Simulation summary

formula  method  result
Mg-ZIF (2-H, 4-F, 5-F)  Ours   (rVV10)  static dielectric constant 3.22; calculated density 0.847 g/cm3; diameter of the largest sphere that fits in the pores 12.5 angstrom
SiO2 chabazite containing 10 –S– linkages  PBE perturbation theory for the electronic part and Born charges, with r²SCAN-D4 force constants  static dielectric constant 3.96
Be ZIF with F at position 2 and N at 4 and 5  Ours   (PBE-D4)  static dielectric constant 1.91; calculated density 0.963 g/cm3; diameter of the largest sphere that fits in the pores 10.5 angstrom
ATS-type SiO2 with 0 NH bridges  Ours   (rVV10)  static dielectric constant 3.18; binding energy of H2O 33.4 kJ mol⁻¹; calculated density 1.68 g/cm3